DFT results

## TaTiCN in Imm2
MACE-MPA-0 (machine-learned potential) results
bulk modulus: 299 GPa

## GaAlSe$_{3}$ in #36
MACE-MPA-0+D3(BJ) (machine-learned potential) results
bulk modulus: 35 GPa

## MgSbS$_{2}$Cl in #12
DFT (PBEsol) results
bulk modulus: 38 GPa

## Ca2LaTaSe6 in R-3
PET-OMat-S (machine-learned potential) results
bulk modulus: 50 GPa

## LaYGe2 in Amm2
SevenNet-l3i5 (machine-learned potential) results
bulk modulus: 67 GPa

## TiWNi$_{2}$Zn$_{2}$ in #164
SevenNet-0 (machine-learned potential) results
bulk modulus: 163 GPa

## CaZrO$_{3}$ in #148
HSE06 hybrid DFT results
bulk modulus: 137 GPa
measured: CaZrO3 (GdFeO3-type perovskite, Pnma): bulk modulus 154 GPa (isothermal, from high-pressure compression)

## tetragonal Rb2HgSnTe4 in I-42m, #121
PET-OMAD-S (machine-learned potential) results
bulk modulus: 16 GPa